When a neutral As interstitial in AuAsTe in Pnma (24-atom cell, from the pure elements) is calculated with MACE-MPA-0 (machine-learned potential), the formation enthalpy is 1.03 eV. When a (11-20) slab of Ti4SnPN2 in P-6m2 (7.8 Å thick film) is calculated with PBEsol, the specific surface energy is 1.96 J/m^2. We ran r2SCAN on Se_P in PdWP2 in P63/mmc (1 in every 16 substituted) and found that its energy of substitution is 0.59 eV. We ran HSE06 on Ti5Cu2Ni in I4/mmm and found that its max. Γ phonon freq. (computed cell) is 251.6 1/cm. We ran PBEsol on a (101) slab of Zr4CoAg in P4/mcc (8.3 Å thick film) and found that its specific surface energy is 1.78 J/m^2. When Sc_Bi[0] in Sc4BiSe3 in Pmmm (simulation box of 32 atoms) is calculated with BEEF-vdW, the D(E) averaged from about 0.4 eV below to about 0.4 eV above EF is 0.719 states/eV per atom. When a (100) slab of ordered Sn0.8Ge0.2Te in I4 (9.8 Å thick film) is calculated with PET-OMat-S (machine-learned potential), the specific surface energy is 0.19 J/m^2. We ran PBEsol+U on Mg2ZrTiO6 in R3 and found that its computed energy band gap is 3.94 eV. When aluminum monoxycarbide (Al2CO) in I-42d is calculated with PBEsol, the atomic volume is 11.2 Å^3/atom. We ran PBEsol on a (100) slab of GdMn2Si2 in I4/mmm (7.7 Å thick film) and found that its D(E) averaged from about 0.2 eV below to about 0.2 eV above EF is 0.725 states/eV per atom, its spin polarization near the Fermi level is -22.83 % and its max. atomic spin moment ms is 6.900 μ_B. When Ni_i[0] in Pd3NiSe4 in P42/m (simulation box of 32 atoms) is calculated with PBEsol (remark: doubtful: the average over energy may be far from the value at the Fermi level itself, and can even change the other way), the D(E) averaged from about 0.4 eV below to about 0.4 eV above EF is 0.410 states/eV per atom. When a (110) slab of Fe2Ir3Zn in P4/mmm (3.8 Å thick film) is calculated with PBEsol+DMFT, the computed energy band gap is 0.00 eV. When Au_Ir (14-fold site) in Sc2Ir5P2 in P4/mmm (1 in every 20 substituted) is calculated with PBEsol, the D(E) averaged from about 0.4 eV below to about 0.4 eV above EF is 0.328 states/eV per atom. When ordered MoSe0.5Te1.5 in Cm is calculated with HSE06 (remark: doubtful: it includes the strain energy of another functional's geometry), the heat of formation is -0.42 eV/atom. When Si substituting for B in Al2BP2As in I-4m2 (1 in 5) is calculated with PBEsol, the computed width of the largest electronic gap close to EF is 0.498 eV and the computed HOMO-LUMO gap is 0.000 eV. When Sc4CuAuAg6 in I4mm is calculated with HSE06 (remark: doubtful: it includes the strain energy of another functional's geometry), the heat of formation is -0.38 eV/atom. We ran WC on a (100) slab of tetragonal hafnium oxide (8.9 Å thick film) (remark: doubtful: the cell's symmetry or starting geometry may have kept it from a lower structure) and found that its ionization potential is 5.09 eV. We ran LDA on Cd_Ge in beta-molybdenum digermanide (dopant: Cd, 10%) and found that its D(E) averaged from about 0.4 eV below to about 0.4 eV above EF is 0.395 states/eV per atom. We ran HSEsol on V4Cr3Ir in P4/mmm and found that its D(E) averaged from about 0.4 eV below to about 0.4 eV above EF is 0.433 states/eV per atom. When Fr2NaInBr6 in Fm-3m is calculated with r2SCAN, the lattice parameter a is 11.22 angstrom. We ran HISS on WCrB in Immm and found that its computed energy band gap is 0.00 eV. We ran r2SCAN on a (001) slab of Ba2AgO4 in I4/mmm (12.9 Å thick film) and found that its work function φ is 3.52 eV. When a (100) slab of FeNi6 in I4/mmm (4.9 Å thick film) is calculated with r2SCAN (remark: doubtful: the cells may differ in a second way, such as a distortion that only some of them made, so their differences needn't come from the stated change), the work function φ is 4.28 eV. We ran r2SCAN on H_i[0] in Hf3Rh2Al3 in P-62m (simulation box of 24 atoms) and found that its D(E) averaged from about 0.4 eV below to about 0.4 eV above EF is 0.401 states/eV per atom.